Simulation summary

Within TASK on r²SCAN+rVV10 geometries, a shorted capacitor of tetragonal (P4mm) BaTiO3 (001) between SrO-ended SrRuO3(001) electrodes (21 cation planes thick, ending in TiO2, cubic perovskite SrRuO3 strained to fit the film, abrupt single-domain model) (remark: the same calculation in HSE06 missed its lab check) is found to have a conduction-band offset from the electrode Fermi level (P away from the interface) of 1.40 eV, an electron barrier Φe at the interface with positive bound polarization charge of 0.44 eV, a p-type SBH (polarization away from the interface) of 1.20 eV and a hole injection barrier at the electrode to which the polarization points of 2.17 eV.
Within RPBE on r²SCAN+rVV10 geometries, a short-circuited capacitor of tetragonal P4mm PbTiO3(001) with Ni-terminated NiAl(001) electrodes (17 cation planes thick, ending in TiO2, CsCl-type NiAl strained to fit the film, abrupt single-domain model) (remark: the same calculation in HSE06 missed its lab check; carriers spilled into the film in r2SCAN+rVV10, so barriers and fields reflect a pinned band edge, not the interface) is found to have a conduction-band offset from the electrode Fermi level (P away from the interface) of 0.58 eV, an electron barrier Φe at the interface with positive bound polarization charge of -0.42 eV, a p-type SBH (polarization away from the interface) of 1.14 eV and a hole injection barrier at the electrode to which the polarization points of 2.14 eV.
the Pt(001)/P4mm-PbTiO3(001)/Pt(001) junction in short circuit (17 cation planes thick, ending in PbO, fcc Pt strained to fit the film, abrupt single-domain model, with Sr in place of all the outermost cations at its top interface, polarized away from the top interface) was studied in PBEsol with a finer k-mesh on r²SCAN+rVV10 geometries (remark: the same calculation in HSE06 missed its lab check), where its conduction-band offset from the electrode Fermi level (P away from the interface) equals 1.36 eV, its electron barrier Φe at the interface with positive bound polarization charge equals 0.76 eV, its p-type SBH (polarization away from the interface) equals 0.32 eV and its hole injection barrier at the electrode to which the polarization points equals 0.91 eV.
Within PBEsol on r²SCAN+rVV10 geometries, a shorted FeCAP made of (111)-oriented Pca21 Hf0.5Zr0.5O2 and Ru(0001) electrodes (6 cation planes thick, ordered alloy, hcp Ru strained to fit the film, abrupt single-domain model, polarization counted from cubic fluorite, with 1/2 O added for each outermost cation at its top interface, polarized toward the top interface) (remark: the same calculation in HSE06 missed its lab check) is found to have a conduction-band offset from the electrode Fermi level (P away from the interface) of 1.62 eV, an electron barrier Φe at the interface with positive bound polarization charge of 2.11 eV, a p-type SBH (polarization away from the interface) of 2.41 eV and a hole injection barrier at the electrode to which the polarization points of 1.92 eV.
a shorted FeCAP made of (001)-oriented Pca21 Hf0.5Zr0.5O2 and W(111) electrodes (8 cation planes thick, ordered alloy, bcc W strained to fit the film, abrupt single-domain model, polarization counted from cubic fluorite) was studied in TASK on r²SCAN+rVV10 geometries (remark: the same calculation in HSE06 missed its lab check; the electrode is strained by up to 6.7%), where its conduction-band offset from the electrode Fermi level (P away from the interface) equals 1.84 eV, its electron barrier Φe at the interface with positive bound polarization charge equals 2.55 eV, its p-type SBH (polarization away from the interface) equals 3.52 eV and its hole injection barrier at the electrode to which the polarization points equals 2.81 eV.
Within HSE06 band edges on the r²SCAN+rVV10 line-up, a shorted FeCAP made of (001)-oriented Pca21 Hf0.5Zr0.5O2 and (111)-oriented, titanium-terminated TiN electrodes (8 cation planes thick, ordered alloy, at -1% biaxial strain, rock-salt TiN strained to fit the film, abrupt single-domain model, polarization counted from cubic fluorite) (remark: this method missed its lab check) is found to have a conduction-band offset from the electrode Fermi level (P away from the interface) of 1.46 eV, an electron barrier Φe at the interface with positive bound polarization charge of 1.34 eV, a p-type SBH (polarization away from the interface) of 4.35 eV and a hole injection barrier at the electrode to which the polarization points of 4.47 eV.
a shorted capacitor of wurtzite AlN (0001) between B-ended ZrB2(0001) electrodes (8 cation planes thick, AlB2-type ZrB2 strained to fit the film, abrupt single-domain model) was studied in TASK on r²SCAN+rVV10 geometries (remark: the same calculation in HSE06 missed its lab check), where its conduction-band offset from the electrode Fermi level (P away from the interface) equals 2.85 eV, its electron barrier Φe at the interface with positive bound polarization charge equals 4.40 eV, its p-type SBH (polarization away from the interface) equals 3.20 eV and its hole injection barrier at the electrode to which the polarization points equals 1.66 eV.
a shorted FeCAP made of (001)-oriented Pca21 Hf0.5Zr0.5O2 and Mo(110) electrodes (8 cation planes thick, ordered alloy, bcc Mo strained to fit the film, abrupt single-domain model, polarization counted from cubic fluorite, with W in place of all the outermost cations and 1 O added for each outermost cation at its top interface, polarized toward the top interface) was studied in spin-polarized r²SCAN+rVV10 on geometries relaxed without spin (remark: the same calculation in HSE06 missed its lab check), where its conduction-band offset from the electrode Fermi level (P away from the interface) equals 1.65 eV, its electron barrier Φe at the interface with positive bound polarization charge equals 1.41 eV, its p-type SBH (polarization away from the interface) equals 2.96 eV and its hole injection barrier at the electrode to which the polarization points equals 3.20 eV.
Within PBEsol on r²SCAN+rVV10 geometries, the Al(111)/wz-Al0.67Sc0.33N(0001)/Al(111) heterostructure under short-circuit conditions (8 cation planes thick, ordered alloy with zigzag chains of the rarer cation, fcc Al strained to fit the film, abrupt single-domain model, with 2/3 N added for each outermost cation at its top interface, polarized away from the top interface) (remark: the same calculation in HSE06 missed its lab check; an electrode reconstructed) is found to have a conduction-band offset from the electrode Fermi level (P away from the interface) of 0.72 eV, an electron barrier Φe at the interface with positive bound polarization charge of 0.78 eV, a p-type SBH (polarization away from the interface) of 2.08 eV and a hole injection barrier at the electrode to which the polarization points of 2.02 eV.
Within HSE06 band edges on the r²SCAN+rVV10 line-up, (0001)-oriented wurtzite-type Al0.67Sc0.33N between N-terminated WN(0001) electrodes at zero bias (8 cation planes thick, ordered alloy with zigzag chains of the rarer cation, NiAs-type WN strained to fit the film, abrupt single-domain model) (remark: this method missed its lab check; an electrode reconstructed; a band edge is near the Fermi level in r2SCAN+rVV10, so carriers may spill into the film) is found to have a conduction-band offset from the electrode Fermi level (P away from the interface) of 3.03 eV, an electron barrier Φe at the interface with positive bound polarization charge of 3.42 eV, a p-type SBH (polarization away from the interface) of 1.22 eV and a hole injection barrier at the electrode to which the polarization points of 0.84 eV.
a shorted capacitor of tetragonal (P4mm) PbTiO3 (001) between Ru-ended RuAl(001) electrodes (17 cation planes thick, ending in PbO, CsCl-type RuAl strained to fit the film, abrupt single-domain model) was studied in PBEsol on r²SCAN+rVV10 geometries (remark: the same calculation in HSE06 missed its lab check; the electrode is strained by up to 8.0%), where its conduction-band offset from the electrode Fermi level (P away from the interface) equals 0.32 eV, its electron barrier Φe at the interface with positive bound polarization charge equals 0.45 eV, its p-type SBH (polarization away from the interface) equals 1.39 eV and its hole injection barrier at the electrode to which the polarization points equals 1.26 eV.
Within LDA on r²SCAN+rVV10 geometries, a shorted capacitor of polar (Pca21) HfO2 (111) between Al(111) electrodes (6 cation planes thick, fcc Al strained to fit the film, abrupt single-domain model, polarization counted from cubic fluorite) (remark: the same calculation in HSE06 missed its lab check) is found to have a conduction-band offset from the electrode Fermi level (P away from the interface) of 0.96 eV, an electron barrier Φe at the interface with positive bound polarization charge of 1.13 eV, a p-type SBH (polarization away from the interface) of 3.33 eV and a hole injection barrier at the electrode to which the polarization points of 3.16 eV.
a P4mm PbTiO3(001) slab between two RuO2-terminated SrRuO3(001) electrodes held at the same potential (17 cation planes thick, ending in PbO, cubic perovskite SrRuO3 strained to fit the film, abrupt single-domain model, with Ba in place of all the outermost cations at its top interface, polarized toward the top interface) was studied in r²SCAN+rVV10 (remark: the same calculation in HSE06 missed its lab check; carriers spilled into the film in r2SCAN+rVV10, so barriers and fields reflect a pinned band edge, not the interface), where its conduction-band offset from the electrode Fermi level (P away from the interface) equals 1.16 eV, its electron barrier Φe at the interface with positive bound polarization charge equals -0.26 eV, its p-type SBH (polarization away from the interface) equals 0.77 eV and its hole injection barrier at the electrode to which the polarization points equals 2.19 eV.
Within RPBE on r²SCAN+rVV10 geometries, a shorted capacitor of tetragonal (P4mm) KNbO3 (001) between Ir(001) electrodes (17 cation planes thick, ending in NbO2, fcc Ir strained to fit the film, abrupt single-domain model) (remark: the same calculation in HSE06 missed its lab check; sensitive to the k-mesh; carriers spilled into the film in r2SCAN+rVV10, so barriers and fields reflect a pinned band edge, not the interface) is found to have a conduction-band offset from the electrode Fermi level (P away from the interface) of 0.15 eV, an electron barrier Φe at the interface with positive bound polarization charge of -0.52 eV, a p-type SBH (polarization away from the interface) of 1.49 eV and a hole injection barrier at the electrode to which the polarization points of 2.16 eV.
Within HSE06 band edges on the r²SCAN+rVV10 line-up, a shorted capacitor of wurtzite Al0.67Sc0.33N (0001) between Ru(0001) electrodes (8 cation planes thick, ordered alloy with zigzag chains of the rarer cation, hcp Ru strained to fit the film, abrupt single-domain model) (remark: this method missed its lab check) is found to have a conduction-band offset from the electrode Fermi level (P away from the interface) of 1.79 eV, an electron barrier Φe at the interface with positive bound polarization charge of 2.08 eV, a p-type SBH (polarization away from the interface) of 2.46 eV and a hole injection barrier at the electrode to which the polarization points of 2.17 eV.
Within r²SCAN+rVV10, the Pt(111)/wz-Al0.67Sc0.33N(0001)/Pt(111) heterostructure under short-circuit conditions (8 cation planes thick, ordered alloy with zigzag chains of the rarer cation, fcc Pt strained to fit the film, abrupt single-domain model, with 1/3 N removed for each outermost cation at its top interface, polarized away from the top interface) (remark: the same calculation in HSE06 missed its lab check) is found to have a conduction-band offset from the electrode Fermi level (P away from the interface) of 1.63 eV, an electron barrier Φe at the interface with positive bound polarization charge of 2.23 eV, a p-type SBH (polarization away from the interface) of 1.73 eV and a hole injection barrier at the electrode to which the polarization points of 1.14 eV.